First-principles data

With r²SCAN, we obtain for Y2Pd6Sb3 [#189] a modulus of rigidity of 24.4 GPa, a Young's modulus of elasticity of 67.9 GPa, a Poisson ratio (ν) of 0.39, a density ρ of 8.67 g/cm^3, an incompressibility K of 105 GPa and a universal anisotropy index A^U of 0.48.
Calculations on Cs2RbAlCl6 [Fm-3m] with r2SCAN+rVV10 yield a theoretical smallest direct gap of 5.52 eV.
Calculations on C6H6Br2O3 [#15] with r2SCAN+rVV10 yield a theoretical Eg of 3.3 eV.
Calculations on Mg2RhPd [#123] with r²SCAN yield a bandwidth of hyperbolic dispersion of 0.00 eV and a mean imaginary part of the interband dielectric function from 800 to 2500 nm of 24.
Calculations on Rb2Mg(CO3)2 [#166] with r²SCAN yield an avg. Bader vol. (Rb) of 22.0 Å³, an avg. Bader vol. (Mg) of 4.8 Å³, an avg. Bader vol. (C) of 3.3 Å³ and an avg. Bader vol. (O) of 14.8 Å³.
Calculations on Rb2CoPt2Se4 [#12] with r2SCAN+rVV10 yield a theoretical Eg of 0.9 eV.
With r2SCAN+U, we obtain for Ba2FeInO5 [#74] a CBM effective mass of 0.46 m_0.
With r²SCAN, we obtain for Y8PSe3S4 [#166] an avg. Bader vol. (Y) of 15.6 Å³, an avg. Bader vol. (P) of 30.2 Å³, an avg. Bader vol. (Se) of 31.1 Å³ and an avg. Bader vol. (S) of 27.6 Å³.